We ran r²SCAN on BiAg3Se4 in No. 215 and found that its density is 6.227 g/cm³, its mean distance to the nearest neighbour is 2.626 Å, its lattice constant a is 6.094 Å and its mean distance from the Bi site to its 4 nearest neighbours is 2.719 Å.

When HfZr2S2Se2Te2 in Cm (-1.2% biaxial strain in the (001) plane) is calculated with r2SCAN+D3(BJ), the longest distance from S to its first shell of neighbours is 2.580 Å and the strain normal to the (001) plane is 0.541 %.

When TiTaN2 in No. 36 (constrained to the TaWN2 lattice) is calculated with HSE, the computed band gap is 0.00 eV.

When Zn2Pt4Sc2PrLa in No. 21 is calculated with PBEsol+SOC, the computed band gap is 0.00 eV.

When Li3Zn in No. 221 is calculated with r²SCAN, the volume is 16.6 Å³/atom.

When Ru2VSi in No. 225 is calculated with LDA (remark: not the ground state), the net magnetic moment is 0.10 μB/atom.

We ran HSE on ZrMg3 in No. 65 and found that its density of states within about 0.2 eV of the Fermi level is 0.579 states/eV per atom and its mean Fermi velocity is 5.130 10⁵ m/s.

When BeO in No. 216 is calculated with RPA@r2SCAN, the formation energy is -3.07 eV/atom. Experiment gives BeO (P63mc) a formation enthalpy of -3.17 eV/atom (298 K).